{"formula": "MgFeF4", "sg": "Cmmm", "case": "(100)-oriented surface, 10.0 Å thick", "xc": "DFT (PBEsol)", "mean nearest-neighbour distance [angstrom]": 1.979, "slab thickness d between the centres of the outermost atoms [angstrom]": 9.238, "shortest interatomic distance [angstrom]": 1.881}
{"formula": "CoSO", "sg": "P3m1", "case": "two-dimensional crystal, layer count 1", "xc": "rev-vdW-DF2", "mean nearest-neighbour distance [angstrom]": 2.014, "thickness between the outermost atoms [angstrom]": 2.344, "cell length a [angstrom]": 2.929}